Computed values

compound & system & theory & remark & transition level above valence band of amorphous In2O3 (+1/0) [eV] \\
\hline
substitutional Al on an In site with added F near the amorphous HfO2/amorphous In2O3 interface & distance from interface 1 into the amorphous In2O3: 3.0 Å & TASK & one site in one model; a metastable level in HSE06; the glass itself may hold the carrier; involves a charge at which the stack's own anions bond to each other; the same calculation in HSE06 missed its lab check & 0.67 \\